Simulation summary

According to PBE, ordered Hf0.5Zr0.5O2 [#59] (under biaxial strain of +1.6% in the (001) plane) has a volume of 12 Å³ per atom. At the PW91 level, HfNbN2 [#156] shows a density of states within about 0.2 eV of the Fermi level of 0.678 states/eV per atom and a mean Fermi velocity of 2.806 10⁵ m/s. According to PW91, Fe [#225] (remark: doubtful) has a net magnetic moment of 0.5 μB per atom. As measured, Fe (bcc ferrite (α)) has a saturation moment per atom of 2.22 μB. According to MACE-MPA-0 (machine-learned potential), Li2TaNbO6 [#146] (R3 atomic arrangement with 50% mixed pairs) has a volume of 12 Å³ per atom. According to GFN1-xTB (tight binding), Sn2Si [#74] has a volume of 29 Å³ per atom. According to r²SCAN, HfNbO4 [C2/m] (remark: doubtful: it includes the strain energy of another functional's geometry) has a formation energy of -3.2 eV per atom. According to GW (G0W0 from PBE), Al2PAs [P3m1] (+2% biaxial strain in the (0001) plane) has a calculated smallest direct gap of 2.248 eV. At the PBE level, tetragonal SrC2 [#139] (+3% [001] uniaxial strain, lateral dimensions fixed) shows an energy relative to the unstrained cell of 6.998 meV/atom and a uniaxial stress, positive in tension of 4.270 GPa.